According to r2SCAN+SOC, MoAl5 (space group P6322) (r²SCAN geometry) has a Fermi velocity averaged over the Fermi surface of 7.39 ×10⁵ m/s. At the r2SCAN meta-GGA level, nickeline (NiAs) (r²SCAN geometry) (remark: the lattice has imaginary phonons at 295 K in one or more functionals) shows a Fermi velocity averaged over the Fermi surface of 7.64 ×10⁵ m/s. According to HSE06 hybrid DFT, La5Ru2 (space group C2/c) (relaxed using the r2SCAN functional, b the shortest axis and a the longest) has a Fermi velocity averaged over the Fermi surface of 2.60 ×10⁵ m/s. At the GGA-PBEsol level, LuRu (space group Pm-3m) (r²SCAN geometry) shows a Fermi velocity averaged over the Fermi surface of 6.84 ×10⁵ m/s. At the GGA-PBEsol level, OsSi2 (space group C2/m) (relaxed using the r2SCAN functional, b the shortest axis and a the longest) (remark: it has a gap, or nearly one, in some functional, so may be no metal) shows a Fermi velocity averaged over the Fermi surface of 3.16 ×10⁵ m/s. According to r2SCAN meta-GGA, Zr2Zn (space group I4/mmm) (r²SCAN geometry) (remark: the lattice has imaginary phonons at 295 K in one or more functionals) has a Fermi velocity averaged over the Fermi surface of 4.03 ×10⁵ m/s. At the r2SCAN meta-GGA level, B2 LiPd (r²SCAN geometry) shows a Fermi velocity averaged over the Fermi surface of 10.9 ×10⁵ m/s. According to r2SCAN+SOC, YZnSn (space group P63/mmc) (r2SCAN structure) has a Fermi velocity averaged over the Fermi surface of 5.43 ×10⁵ m/s. According to r2SCAN meta-GGA, YIr3 (space group R-3m) (r2SCAN structure) has a Fermi velocity averaged over the Fermi surface of 2.90 ×10⁵ m/s. At the r2SCAN+SOC level, LaRhZn (space group Pnma) (r²SCAN geometry, b < a < c setting) shows a Fermi velocity averaged over the Fermi surface of 3.70 ×10⁵ m/s. According to GGA-PBEsol, K4P3 (space group Cmcm) (r2SCAN-optimized geometry with lattice parameters a < b < c) (remark: without dispersion, so weakly bound layers or chains may lie too far apart) has a Fermi velocity averaged over the Fermi surface of 3.00 ×10⁵ m/s. At the GGA-PBEsol level, Zr5AlSn3 (space group P63/mcm) (r2SCAN structure) shows a Fermi velocity averaged over the Fermi surface of 3.23 ×10⁵ m/s. At the r2SCAN+SOC level, NaSn2As2 (space group R-3m) (r2SCAN structure) (remark: without dispersion, so weakly bound layers or chains may lie too far apart) shows a Fermi velocity averaged over the Fermi surface of 5.08 ×10⁵ m/s. At the r2SCAN+SOC level, RhTe (space group P63/mmc) (r2SCAN structure) shows a Fermi velocity averaged over the Fermi surface of 6.38 ×10⁵ m/s. At the LAK level, Nb2Te3 (space group C2/m) (relaxed using the r2SCAN functional, b the shortest axis and a the longest) (remark: without dispersion, so weakly bound layers or chains may lie too far apart) shows a Fermi velocity averaged over the Fermi surface of 2.41 ×10⁵ m/s. At the GGA-PBEsol level, Ir6Sn5B2 (space group P-62m) (r²SCAN geometry) shows a Fermi velocity averaged over the Fermi surface of 5.67 ×10⁵ m/s. At the GGA-PBEsol level, LuAg4 (space group I4/m) (r2SCAN structure) shows a Fermi velocity averaged over the Fermi surface of 7.79 ×10⁵ m/s. According to r2SCAN+SOC, Zr3As2 (space group Pnma) (relaxed using the r2SCAN functional, b the shortest axis and a the longest) has a Fermi velocity averaged over the Fermi surface of 2.77 ×10⁵ m/s. At the r2SCAN meta-GGA level, YRh3Si2 (space group P6/mmm) (r²SCAN geometry) shows a Fermi velocity averaged over the Fermi surface of 8.56 ×10⁵ m/s. According to GGA-PBEsol, YAuSi (space group P63/mmc) (r²SCAN geometry) has a Fermi velocity averaged over the Fermi surface of 5.26 ×10⁵ m/s. According to GGA-PBEsol, Sc2Pt3Si2 (space group Pbam) (r2SCAN-relaxed structure, c < a < b) has a Fermi velocity averaged over the Fermi surface of 3.53 ×10⁵ m/s. At the r2SCAN meta-GGA level, SnP3 (space group R-3m) (r2SCAN structure) shows a Fermi velocity averaged over the Fermi surface of 7.60 ×10⁵ m/s. According to GGA-PBEsol, PdBi (space group P63/mmc) (r²SCAN geometry) has a Fermi velocity averaged over the Fermi surface of 9.89 ×10⁵ m/s. According to HSE06 hybrid DFT, Sr2N (space group R-3m) (r²SCAN geometry) (remark: without dispersion, so weakly bound layers or chains may lie too far apart) has a Fermi velocity averaged over the Fermi surface of 6.04 ×10⁵ m/s. At the GGA-PBEsol level, B2 ScAl (space group Pm-3m) (r2SCAN structure) shows a Fermi velocity averaged over the Fermi surface of 4.98 ×10⁵ m/s. At the HSE06 hybrid DFT level, Ni2In3 (space group P-3m1) (r²SCAN geometry) shows a Fermi velocity averaged over the Fermi surface of 10.1 ×10⁵ m/s. According to HSE06 hybrid DFT, BaRu2P2 (space group I4/mmm) (r²SCAN geometry) has a Fermi velocity averaged over the Fermi surface of 6.15 ×10⁵ m/s. At the HSE06 hybrid DFT level, Nb2CS MAX phase (space group P63/mmc) (r2SCAN structure) shows a Fermi velocity averaged over the Fermi surface of 6.81 ×10⁵ m/s. According to GGA-PBEsol, NiPdSi (space group P-62m) (r2SCAN structure) has a Fermi velocity averaged over the Fermi surface of 5.29 ×10⁵ m/s. According to r2SCAN meta-GGA, rock salt YS (space group Fm-3m) (r²SCAN geometry) has a Fermi velocity averaged over the Fermi surface of 9.69 ×10⁵ m/s. At the LAK level, LaAuCd (space group P-62m) (r²SCAN geometry) shows a Fermi velocity averaged over the Fermi surface of 4.29 ×10⁵ m/s. According to r2SCAN meta-GGA, ZrTe3 (space group P21/m) (r2SCAN structure, axes b < a < c) (remark: without dispersion, so weakly bound layers or chains may lie too far apart) has a Fermi velocity averaged over the Fermi surface of 5.23 ×10⁵ m/s.